Calculated properties

formula  space group  case  theory  remark  result
AuCrPt₆  P4/mmm  spin-unpolarized  WC  doubtful: it includes the strain energy of another functional's geometry  energy relative to the FM-initialized state 375.9 meV per Cr atom
InGa2NAs2  P3m1  -  PET-OMat-S (machine-learned potential)  -  single-crystal elastic constant C44 25.55 GPa; Poisson's ratio (Hill) 0.374; HV (empirical estimate) 2.591 GPa; longitudinal acoustic velocity (polycrystalline average) 3.973 km/s; transverse sound velocity vt of the polycrystalline aggregate 1.780 km/s; Debye temperature derived from elastic moduli 215.4 K